DFT results

Task: estimate the r2SCAN meta-GGA result for an O atom (bonded to 2 In and 1 Ga; 3.89 Å from the defect) at interstitial H (charge -1; as H on metal; nearest metals Zn at 1.6 Å, Zn at 2.0 Å, Zn at 2.6 Å, Ga at 3.1 Å and Ga at 3.2 Å) in low-density a-InGaZnO₄ (ρ = 5.53 g/cm³) (remark: such values missed their lab check; a learned potential made the glass; usually not the lowest form at this charge).
Answer: ¹⁷O quadrupole coupling C_Q (eQV_zz/h) 5.35 MHz and EFG asymmetry parameter η 0.42